Computed values

Crystal & Symmetry & System & Functional & Remark & Substitution energy [eV] \\
\hline
In3Ga4PAs6 & Cm & Si substituting for Ga (site 3 of 4), 1 in 12 & WC & doubtful: it includes the strain energy of another functional's geometry & 1.16 \\
open-framework silicon (Si24) & - & Re on a lattice site (site 2 of 3), substituted fraction x = 1/36 & r2SCAN+rVV10 & - & 3.28 \\
Y6ZnTe3S2 & C2/m & S-site P, substituted fraction x = 1/6 & BEEF-vdW & doubtful: it includes the strain energy of another functional's geometry & 0.58 \\
Bi2Te3-type indium(III) telluride & - & Te-site Se (6-fold site), substituted fraction x = 1/21 & SG4 & doubtful: it includes the strain energy of another functional's geometry & -0.19 \\